TiV₃ (space group P4/nmm)
functional: MEAM (force field)
remark: without LO-TO splitting
highest phonon wavenumber at q = 0 (without LO–TO splitting): 365 cm⁻¹

FeSi (space group Pm-3m)
functional: GGA-PBEsol
mean atomic volume: 10.2 Å³/atom

Ti3Pt (space group Pm-3n), Pd substituting for Pt, 1 in 8
functional: HSE06 hybrid DFT
density of states N(E) averaged over approximately EF ± 0.4 eV: 0.861 states/eV per atom

InGa₂AlSe₄ (space group P3m1), neutral aluminum antisite on the selenium site (site 3 of 8), calculated in a cell of 48 atoms
functional: B3PW91
remark: doubtful: the k-mesh, or the interpolation on it, may be too coarse
computed maximum gap around the Fermi energy: 0.426 eV
total spin moment ms of the cell: 0.000 Bohr magnetons
largest single-site spin moment (m_max): 0.000 Bohr magnetons

ZrMnGe, (001) film, about 14 Å thick (on the ordered crystal's own axes)
functional: GGA-PBEsol
density of states N(E) averaged over approximately EF ± 0.2 eV: 0.832 states/eV per atom
spin polarization near the Fermi level: 1.23 %
largest single-site spin moment (m_max): 1.437 Bohr magnetons

SnGe (space group P-6m2)
functional: HSE06 hybrid DFT
computed electronic gap between occupied and empty levels: 0.017 eV

IrCuZnGa, slab model of the (100) surface, ≈10-Å-thick layer
functional: HSE06 hybrid DFT
computed band-gap energy: 0.00 eV

Fe₂Pt₂Ni₃ (space group C2/m), (100) face, t_film = 4.1 Å
functional: r2SCAN meta-GGA
remark: doubtful: it includes the strain energy of another functional's geometry
surface energy σ: 2.35 J m⁻²

Pd₃Te₄ (space group I4₁/amd)
functional: r2SCAN meta-GGA
density of states N(E) averaged over approximately EF ± 0.4 eV: 0.532 states/eV per atom

MgZn2S2Te (space group Imm2), (100) surface, 10.0 Å film
functional: SevenNet-l3i5 (machine-learned potential)
surface energy σ: 0.28 J m⁻²

Cs₂NaScH₆ (space group Fm3̄m), neutral sodium antisite on the scandium site, vs. pure elements, 40 atoms/cell
functional: r2SCAN meta-GGA
defect formation energy: 6.13 eV

Ti₄SnSiN₂ (space group P6̄m2), arsenic-on-nitrogen substitution, 1 of 8 replaced
functional: DFT-LDA
density of states N(E) averaged over approximately EF ± 0.4 eV: 0.620 states/eV per atom